DFT results

Formula	Space group	System	Theory	Remark	Result
ThHf2O6	C2/m	-	PBEsol	doubtful: two programs disagree under PBEsol	harmonic mean of the directional hole effective masses 1.493 m_e
Li2CaSrH6	P4/mmm	-	PBEsol	-	elastic stiffness coefficient c33 126.0 GPa; elastic stiffness coefficient c44 49.31 GPa
Hf2ZrS6	P-3m1	applied [11-20]–[1-100] shear of +3%	PBE+D3(BJ)	doubtful	me* 0.55 m_e
cubic perovskite PbSnO3	-	-	PBE	-	formation energy from the elements -1.4 eV atom⁻¹